Al1 La2 Lu1 O6 (space group R-3, rhombohedral) was studied in DFT (r2SCAN), where its total magnetic moment per atom equals 0.00 μB per atom.
TlCuF3 (space group I4/mcm) was studied in DFT (r2SCAN), where its total magnetic moment per atom equals 0.00 μB per atom.
Within r2SCAN+rVV10, Be2 C2 Ti1 (space group P-3m1, trigonal) is found to have a total magnetic moment per atom of 0.00 μB per atom.
CrSiF6 (space group P-1) was studied in r2SCAN+rVV10, where its total magnetic moment per atom equals 0.50 μB per atom.
Within r2SCAN+U+rVV10, Cl6 Mn2 Ni1 (space group P2/m, monoclinic) (remark: the magnetic order is undecided) is found to have a total magnetic moment per atom of 0.89 μB per atom.
Within hybrid DFT (HSE06), La3AcO4Cl4 (space group Pmm2) is found to have a total magnetic moment per atom of 0.00 μB per atom.
Within DFT (r2SCAN), Au2 Yb1 (space group I4/mmm, tetragonal) is found to have a total magnetic moment per atom of 0.00 μB per atom.
As1 Ba1 K1 (space group P4/nmm, tetragonal) was studied in r2SCAN+rVV10, where its total magnetic moment per atom equals 0.00 μB per atom.
Within DFT (PBEsol), La1 P2 Ru2 (space group I4/mmm, tetragonal) is found to have a total magnetic moment per atom of 0.00 μB per atom.
Within DFT (r2SCAN), Ca4 S2 Se1 Te1 (space group R-3m, rhombohedral) is found to have a total magnetic moment per atom of 0.00 μB per atom.
Co1 Ge1 Na1 O4 (space group P2/c, monoclinic) was studied in DFT (r2SCAN), where its total magnetic moment per atom equals 0.00 μB per atom.
dichromium pentafluoride (space group C2/m, monoclinic) was studied in r2SCAN+U, where its total magnetic moment per atom equals 1.00 μB per atom.
EuTa4C2N3 (space group P63mc) was studied in DFT (r2SCAN), where its total magnetic moment per atom equals 0.00 μB per atom.
Within r2SCAN+U, Li1 Ni1 O6 Pt2 (space group C2/m, monoclinic) (remark: the magnetic order is undecided) is found to have a total magnetic moment per atom of 0.00 μB per atom.
Within DFT (r2SCAN), Ba1 Ca1 Hg4 P4 (space group I-4m2, tetragonal) is found to have a total magnetic moment per atom of 0.00 μB per atom.
Within r2SCAN+U, Ag1 Li1 O4 V1 (space group Imma, orthorhombic) (remark: the magnetic order is undecided) is found to have a total magnetic moment per atom of 0.14 μB per atom.